Calculated properties

| Crystal | Case | Functional | Remark | Result |
|---|---|---|---|---|
| CH2CNCCH2/CoSi2(110) with mixed Co/Si termination | - | r²SCAN+rVV10//rev-vdW-DF2 | the same calculation in rev-vdW-DF2 missed its lab check | formation energy (against CH4(g), NH3(g) and H2(g)) 4.92 eV |
| atomic N adsorbed on Al/Co-terminated CoAl(110) precovered with 6.6 AlCl per nm² | supercell area of 0.91 nm² | RPBE//rev-vdW-DF2 | the same calculation in rev-vdW-DF2 missed its lab check on clean surfaces | formation energy (against NH3(g) and H2(g)) 1.08 eV; change in adsorption energy from the clean surface (positive if weaker) 0.46 eV |
| Rh(CF3C(O)CC(CF3)O) moiety bound to the (100) face of elemental rhodium | - | RPBE//rev-vdW-DF2 | the same calculation in rev-vdW-DF2 missed its lab check; a bond is so stretched that an adsorbate may be little more than its pieces; a ligand is bound by another atom than usual | formation energy (against Rh(s), H2O(g), CH4(g), HF(g) and H2(g)) 12.51 eV |
| Ir(CF3C(O)CC(CF3)O) moiety bound to the (100) face of elemental iridium | - | RPBE//rev-vdW-DF2 | the same calculation in rev-vdW-DF2 missed its lab check | formation energy (against Ir(s), H2O(g), CH4(g), HF(g) and H2(g)) 12.34 eV |
| near-interface Zn_Si in an a-SiO2/a-InGaZnO4 stack | 0.5 Å into the amorphous SiO2 from interface 2, at a site bonded to 4 O, Fermi level at the VBM of amorphous InGaZnO4, against hcp Zn and Si | r2SCAN | one site in one model; includes a wider rearrangement of the stack; not checked against measurements | formation energy (charge 0) 7.65 eV |
| SiH3SiHSiH3 adsorbed on Si-terminated IrSi(011) (axes b < a < c) precovered with 2.5 CH2CHCH2 per nm² | supercell area of 1.57 nm² | rev-vdW-DF2 | this method missed its lab check on clean surfaces; the layer rearranges into a higher form than its reference, and a lower one may exist; an adsorbate has partly split | formation energy (against SiH4(g) and H2(g)) -1.11 eV |
| single H substituting for one O in amorphous Sn–Zn oxide of composition Sn:Zn = 1:2 | mean over sites, Fermi level at the conduction band minimum, against ½O2 and ½H2 | HSE06 (relaxed in HSE06) | a learned potential made the glass; not checked against measurements; some of its traps are shallow in r2SCAN, and may ionise in a larger cell | formation energy (charge -1) 4.14 eV |
| Hf(MeCp) adsorbed on Hf/N-terminated HfN(100) | - | r²SCAN+rVV10//rev-vdW-DF2 | the same calculation in rev-vdW-DF2 missed its lab check | formation energy (against Hf(s), CH4(g) and H2(g)) 6.15 eV |
| interstitial O near the interface of Al2O3 on Si(001) | 1.9 Å into the Si from interface 2, the lower (001) face of Si against Al2O3, bonded to 2 Si at charge 0, bonded to 2 Si at charge -2, Fermi level at the VBM of Si, against O2 molecules | HISS | one site in one model; its rebonding leaves an atom further out short of a bond; its depth differs with its charge; not checked against measurements | formation energy (charge -1) -1.99 eV |
| extra carbon atom in an interstitial position near the SiO2/SiC(11-20) boundary (4H polytype) | 0.7 Å into the 4H-SiC from interface 2, bonded to 1 C + 3 Si at charge +2, bonded to 1 C + 3 Si at charge -2, Fermi level at the VBM of 4H-SiC, against graphite | HSE06 | one site in one model; includes a wider rearrangement of the stack; the defect moves or rebonds away from this site; not checked against measurements | formation energy (charge 0) 1.52 eV |
| atomic H adsorbed on Si-terminated tetragonal WSi2(112) precovered with 4.8 Cl per nm² | 1.24 nm² cell | rev-vdW-DF2 | this method missed its lab check on clean surfaces | formation energy (against H2(g)) -0.26 eV; change in adsorption energy from the clean surface (positive if weaker) 0.31 eV |
| MoBr2 adsorbate on a Mo/Si-terminated (110) slab of tetragonal MoSi2 | - | r²SCAN+rVV10//rev-vdW-DF2 | the same calculation in rev-vdW-DF2 missed its lab check | formation energy (against Mo(s), HBr(g) and H2(g)) -2.74 eV |
| P vacancy near the pseudomorphic In0.5Ga0.5P/GaAs(001) interface | 0.7 Å into the In0.5Ga0.5P from interface 1, at a site bonded to 3 Ga + 1 In, Fermi level at the VBM of GaAs, against black P | r2SCAN | one site in one model; not checked against measurements | formation energy (charge +3) 3.76 eV; formation energy (charge +2) 3.39 eV; formation energy (charge +1) 2.72 eV; formation energy (charge 0) 3.08 eV |
| Ga vacancy near the pseudomorphic Al0.25Ga0.75N/GaN(0001) interface | 1.0 Å into the Al0.25Ga0.75N from interface 2, the N face, (000-1), of GaN against Al0.25Ga0.75N, at a site bonded to 4 N, Fermi level at the VBM of GaN, against α-Ga | HSE06 | one site in one model; a hybrid's energy for a metal is a doubtful reference; not checked against measurements | formation energy (charge 0) 7.87 eV; formation energy (charge -1) 9.22 eV; formation energy (charge -2) 10.97 eV; formation energy (charge -3) 13.11 eV |
| S-on-O substitution near the interface between an amorphous SiO2 overlayer and a MoS2 monolayer | 7.0 Å into the amorphous SiO2 from interface 2, at a site bonded to 2 Si, Fermi level at the VBM of monolayer MoS2, against orthorhombic S8 and O2 molecules | r²SCAN+rVV10 | one site in one model; not checked against measurements | formation energy (charge 0) 3.42 eV |
| substitutional Cl at the O site in low-density amorphous InGaZnO4 (ρ = 5.53 g/cm³) | O site, pre-substitution d(O–Zn) = 2.07 Å, d(O–In) = 2.09 and 2.15 Å, d(O–Zn) = 2.17 Å, EF at Ec, μ taken as ½E(Cl2) and ½E(O2) | HISS | a learned potential made the glass; not checked against measurements; one site in one model; includes a lasting rearrangement of the glass | formation energy (charge +1) 2.17 eV |